DFT results

compound, space group, case, functional, remark, result
ZnSe, -, "missing selenium atom, most stable geometry for each charge state", DFT-HSE06, not checked against measurements, "relaxation volume (charge +2, Fermi level at the valence band top) 24.6 Å³; relaxation volume (charge +2, Fermi level at the conduction band bottom) 47.7 Å³; slope of the formation energy with tensile biaxial strain in the (001) plane (charge +2, Fermi level at the valence band top) -81 meV/%; slope of the formation energy with tensile strain under uniaxial stress along [110] (charge +2, Fermi level at the valence band top) -41 meV/%"
amorphous In-Ga oxide (In:Ga = 2:1), -, "Ga atom (bonded to 5 O; 3.46 Å from the defect) at an O vacancy holding one H (charge -1; as H on metal; the missing O was bonded to 2 In and 2 Ga; nearest metals In at 1.9 Å, Ga at 1.9 Å, Ga at 2.1 Å, In at 2.6 Å and Ga at 3.5 Å)", DFT-r2SCAN, "such values missed their lab check; a learned potential made the glass; metals trap two of the electrons, and in HSE06 such forms are almost never as stable as charge +1", quadrupole coupling C_Q of ⁷¹Ga -20.3 MHz; field-gradient asymmetry η 0.71
monoclinic ZrO2, P21/c, "silicon at the zirconium position adjacent to a fluorine interstitial defect, charge -1, C1 symmetry, atom: the defect's Si, with 1 F, 3 O and 1 Zr as neighbours", DFT-r2SCAN, -, "single-atom (Einstein) wavenumber (stiffest axis, with all other atoms held) 778 cm-1; single-atom (Einstein) wavenumber (middle axis, with all other atoms held) 717 cm-1; single-atom (Einstein) wavenumber (softest axis, with all other atoms held) 638 cm-1"
clean β-Si3N4(0001) surface, -, "band of the umbrella of CH3 bonded to two Si (mixed with the rock of CH3 bonded to two Si; one mode per cell) at the reacting site after the step SiMe3(NMe2) → SiMe3* + NMe2*, cell covering 1.5 square nanometres", r2SCAN+rVV10, not checked against measurements; the product may have lower forms, "infrared intensity (per cell, field normal to the surface) 21 km/mol"
Nb2 cluster adsorbed on monolayer WS2, -, "minimum-energy configuration found, non-reacted with the surface", DFT-PBEsol, the same calculation in r2SCAN+rVV10 missed its lab check; the intact adatom is only metastable, binding energy per atom against isolated adatoms (positive if bound) 1.44 eV; energy to detach one atom as an isolated adatom 2.87 eV
hydrolytic Nb–N bond cleavage with H3O⁺ in acidic aqueous solution (oxidised niobium nitride surface modelled as a NbO(OH)2-NHNbO(OH)2 cluster), -, "with 3 extra water molecules treated explicitly, 1 mol L⁻¹ etchant, via hydrolysis", ωB97M-V/SMD//B3LYP-D4, "this method missed its lab check; includes the metal's uptake of water; the metal may hold too few waters; forms with a further bridge, which can be much lower, were left out", "Gibbs energy of the reactant complex relative to the separated reactants (25 °C) -79.8 kJ/mol; Gibbs energy of the transition state relative to the separated reactants (Nb-N breaks, 25 °C) -55.4 kJ/mol; Gibbs energy of the product complex relative to the separated reactants (25 °C) -128.2 kJ/mol"
aqueous HCl + SnF3(OSi(OH)3) reaction that gives Si(OH)4 + SnF3Cl, -, "purely implicit solvation in pure water, undissociated molecules at 1 M", r2SCAN-D4/SMD//B3LYP-D4, checked against only a few measurements, Gibbs energy of reaction at 25 °C -54.2 kJ/mol
"bare tetragonal W2N(001), of the β-Mo2N type", -, "etch step HCl(g) → Cl (on 1 W) + H (on 1 W) (HCl splitting its H-Cl bond, starting over W and N), simulation cell with a 1.46 nm² cross-section parallel to the surface", rev-vdW-DF2//r2SCAN+rVV10, "not checked against measurements; its electronic state is in doubt; the surface is metastable, as it has a lower form", reaction energy (from the separated reactants to the product) -2.45 eV
Al(N(CH3)2)2(CH3O) adsorbed on Al-terminated D023-ZrAl3(110), -, -, detailed balance with unit sticking on r2SCAN+rVV10//rev-vdW-DF2, the same calculation in rev-vdW-DF2 missed its lab check on binding energies, log10 of the desorption rate constant in s⁻¹ (200 °C) -16.7; log10 of the desorption rate constant in s⁻¹ (300 °C) -10.1; log10 of the desorption rate constant in s⁻¹ (400 °C) -5.5
NH3* + O* → NH2* + OH* step on the (100) surface of Ir, -, -, r2SCAN+rVV10//rev-vdW-DF2, not checked against measurements, reaction energy (each species adsorbed separately) -0.47 eV
"antipolar Pbca phase of Hf0.5Zr0.5O2 with Y and Mo substituted on 12.5% and 6.25% of the cation sites, respectively", -, "unstressed, disorder represented by a single Hf13Zr13Y4Mo2O64 quasirandom cell", r2SCAN+rVV10, -, effective coordination number of Y 6.8; mean bond length of Y 2.266 Å; effective coordination number of Hf 6.7; mean bond length of Hf 2.135 Å; effective coordination number of Zr 6.7; mean bond length of Zr 2.145 Å
"polar o-phase HfO2 (Pca21, No. 29) with anion-site fractions of 3.12% N and 3.12% H", -, "no applied stress, Hf32O60N2H2 model cell, single-domain crystal, axis convention: 1 the longest axis, 3 parallel to P on the fluorite-referenced branch", DFT (LDA), not checked against measurements, "piezoelectric constant d33 -1.7 pm/V; piezoelectric constant d31 -1.4 pm/V; piezoelectric constant d32 -1.9 pm/V; piezoelectric constant d15 -1.6 pm/V; piezoelectric constant d24 6.9 pm/V; piezoelectric constant d33,f of a clamped film (along c) -2.82 pm/V"
4H-SiC, P63mc, "F on C's site next to vanadium (V, which isn't a vacancy) on Si's site, 4H polytype, charge 0, spin 1, on the hexagonal site of Si and the quasi-cubic site of C, about Cs symmetry, nucleus: Si with 4 C at 1.85 to 1.91 Å, 3.09 Å from the atom with the most spin, mean of 2 alike", DD-PBE0 on HSE06 geometries, -, net spin on the atom (in its Voronoi cell) 0.014 electrons
baddeleyite-type HfO2, -, "niobium at the hafnium position adjacent to zirconium at the hafnium position, charge 0, spin 1/2, about C1 symmetry, nucleus: O with 1 Nb at 2.04 Å, 1 Zr at 2.04 Å and 1 Hf at 2.14 Å, 2.04 Å from the atom with the most spin", r2SCAN on HSE06 geometries, -, net spin on the atom (in its Voronoi cell) 0.033 electrons
Ni2Al3, P-3m1, "D5₁₃ structure, (11-20)[0001] shear, all other stress components relaxed", DFT-r2SCAN, "the indices depend on the axes' setting, which may be turned 180° about c from the usual one", volume change (at 19.2% shear strain) 1.7 %; volume change (at 21% shear strain) 1.7 %
reaction Ru(acac)* → Ru(CH3C(O)CHC(CH2)O)* + H* on Al/Ru-terminated RuAl(110), -, acac: acetylacetonate, harmonic transition-state theory on r2SCAN+rVV10//rev-vdW-DF2, the same calculation in rev-vdW-DF2 missed its lab check on barriers; the slab's lower magnetic state isn't used, "log10 of the forward rate constant in s⁻¹ (200 °C) 12.1; log10 of the forward rate constant in s⁻¹ (300 °C) 12.1; log10 of the forward rate constant in s⁻¹ (400 °C) 12.2; log10 of the backward rate constant in s⁻¹ (300 °C, per site at unit coverages) 5.8"
amorphous phase of In-Ga-Zn-O with 5:1:6 cation stoichiometry, -, "O atom (bonded to 3 In and 1 Zn; to 3 In without the defect; 2.72 Å from the defect) at an O vacancy with one H 2.5 Å away (charge -1; as H on metal; the missing O was bonded to 3 In; the metals nearest to the vacant site are In at 1.9 Å, In at 2.2 Å, In at 2.4 Å, In at 2.5 Å and Ga at 3.6 Å)", DFT-r2SCAN, "such values missed their lab check; a learned potential made the glass; it may ionize in a larger cell; metals trap two of the electrons, and in HSE06 such forms are almost never as stable as charge +1; includes a lasting rearrangement of the glass", quadrupole coupling C_Q of ¹⁷O 1.86 MHz; field-gradient asymmetry η 0.82
missing Ga atom near the Al2O3/Ga-terminated GaAs(001) interface, -, "IF 1, upper cation-terminated (001) GaAs face against Al2O3, depth 6.1 Å in GaAs, NN: 4 As", TASK, one site in one model; one charge is only metastable; the defect moves or rebonds away from this site; not converged with the cell's size; a broken-symmetry spin state; the same calculation in HSE06 missed its lab check, transition level above valence band of GaAs (0/-1) -0.16 eV
cubic Y2O3, -, "silicon at the yttrium position, Y site with 6 O ligands, mean bond length 2.28 Å, net spin moment 1 μB when the charge is +2 and 0 μB when it is +1", DD-r2SCAN, "the host also self-traps holes; from an extrapolated curve; such barriers missed their lab check, and real ones can be far lower", classical capture barrier from the configuration-coordinate curves (hole capture at charge +1) 0.00 eV
"HfS2:As (space group P-3m1) with As substituting 5.56% of S, [As_S] = 1.7×10²¹ cm⁻³", -, "layered bulk crystal, periodic neutral dopants, pristine r2SCAN+rVV10 cell, no SOC", HSE06 on r2SCAN+rVV10 geometries, not checked against measurements; the valence band edge is ill-defined, mean energy of the majority-spin As p level in the valence band (above the valence band edge) -0.54 eV; bottom of the majority-spin As p level in the valence band (above the valence band edge) -0.57 eV; top of the majority-spin As p level in the valence band (above the valence band edge) -0.53 eV; filling of the majority-spin As p level in the valence band 100 %; share on As of the majority-spin As p level in the valence band 30 %
α-quartz SiO2(0001) with 9.7 geminal silanols per nm², -, "ordered monolayer of the aminosilane C22H49NSi (O-H* + R-SiMe2(NMe2) → O-SiMe2R* + HNMe2, R = octadecyl)", BEEF-vdW on rev-vdW-DF2 geometries, "not checked against measurements; a small difference, which magnifies errors", "reaction energy per added molecule (on going from 2.44 to 3.25 per nm², negative if favourable) 0.4 eV"
bare Cu(111), -, "Cl atom (bonded to 3 Cu of the surface) of the adsorbed product of the step AlCl3 → AlCl2* + Cl*, coverage 1.14 per nm²", RPBE ΔSCF on r2SCAN+rVV10 geometries, not checked against measurements; the product may have lower forms, "core-level Cl 2p3/2 binding-energy shift (relative to Cl bonded to Al in gaseous AlCl3, after adding the adsorbate-free surface's work function) -3.36 eV"
Al(CH3)2* + WCl6* → Al(CH3)2Cl* + WCl5* on W(110), -, -, RPBE//rev-vdW-DF2, no saddle was found on the path; further bonds break past the saddle, energy of the proposed path's top above the separately adsorbed reactants 0.03 eV
N on O's site near the interface of SiO2 on the polar faces of Al0.25Ga0.75N, -, "1.3 Å into the amorphous SiO2 from interface 1, the metal face, (0001), of Al0.25Ga0.75N against SiO2, at a site bonded to 1 Ga + 2 Si", HISS, one site in one model; shallow levels aren't counted, stable charge with the Fermi level at the VBM of Al0.25Ga0.75N 1 e; stable charge with the Fermi level at the CBM of Al0.25Ga0.75N -1 e
added helium atom in amorphous W2N, -, "one model cell, saddle point controlling the easiest unbounded migration path, neighbouring W (1.85, 2.04 Å) and N (2.27 Å), no ZPE", PBEsol on rescaled r2SCAN geometries, not checked against measurements; for H in metallic glasses such barriers are mostly above the measured ones; a learned potential made the glass, "activation energy of permeation (per atom, from He gas) 3.91 eV; activation energy of diffusion 2.74 eV"
gas-phase proton-transfer reaction GeH4 + (CH3)2NNH2 → GeH3NHN(CH3)2 + H2, -, -, ωB97X-D3(BJ), -, "activation entropy at 298 K and 1 bar (from separated reactants, singlet path) -143.1 J/(mol K); zero-point contribution to the activation enthalpy (from separated reactants, singlet path) -8.4 kJ/mol"
amorphous In-Ga-Zn oxide (In:Ga:Zn = 2:3:1), -, "Zn atom (bonded to 4 O; 3.58 Å from the defect) at an O vacancy holding one H (charge +1; as H on metal; the missing O was bonded to 2 In and 2 Ga; nearest metals Ga at 1.9 Å, In at 2.3 Å, Ga at 2.5 Å, In at 2.8 Å and Ga at 3.6 Å)", DFT-r2SCAN, "not checked against measurements; a learned potential made the glass; without the cell's charged background, about 0.2 eV higher per unit of positive charge; with the core hole its sign may differ", initial-state Zn 1s binding-energy shift (relative to its element's mean in the defect-free film) -0.03 eV; initial-state Zn 1s binding-energy shift (relative to the same atom without the defect) 0.11 eV
defect complex of an O vacancy and 2 N substituted for 2 adjoining O in the vicinity of the a-SiO2–a-InGaZnO4 interface (structural model 2), -, distance from interface 2 into the amorphous InGaZnO4: 0.5 Å, TASK, one site in one model; the glass itself may hold the carrier; involves a charge at which two N have bonded as N2 or its anion; the defect moves or rebonds away from this site; includes a wider rearrangement of the stack; an unsure charge correction; the same calculation in HSE06 missed its lab check, transition level above valence band of amorphous InGaZnO4 (+5/0) 0.76 eV
chlorine-doped 2H-WSe2 (P63/mmc) at a doping concentration of 2.0×10²¹ cm⁻³ (6.25% of Se sites), -, "layered bulk crystal, periodic neutral dopants, pristine r2SCAN+rVV10 cell, no SOC", HSE06 on r2SCAN+rVV10 geometries, this method missed its lab check, optical effective mass (undoped host with as many electrons in rigid bands) 0.582 m_e; unscreened plasma energy (undoped host with as many electrons in rigid bands) 2.18 eV
Ti on Hf's site near the interface of monoclinic HfO2(001) on amorphous SiO2, -, "in monoclinic HfO2, 0.8 Å from interface 2, at a 7-O coordinated site", TASK, one site in one model; the same calculation in HSE06 missed its lab check, transition level above valence band of monoclinic HfO2 (0/-1) 4.43 eV
"HfO2:(Sc,V) in the polar Pca2₁ phase, on 3.12% and 3.12% of cation sites respectively", -, "zero stress, single Hf30ScVO64 SQS cell, homogeneous polarization switching with polar and spacer layers interchanged", DFT-PBEsol, not checked against measurements; another path to the same state is lower, switching barrier 69.1 meV per formula unit
amorphous In-Zn oxide (In:Zn = 2:1), -, "O atom (bonded to 4 In; 3.03 Å from the defect) at interstitial H (charge -1; as a hydroxyl; nearest metals Zn at 2.5 Å, In at 2.5 Å, Zn at 2.5 Å, In at 2.9 Å and Zn at 3.1 Å)", HSE06 on r2SCAN geometries, "such values missed their lab check; a learned potential made the glass; it may ionize in a larger cell; metals trap two of the electrons, and in HSE06 such forms are almost never as stable as charge +1", quadrupole coupling C_Q of ¹⁷O 1.46 MHz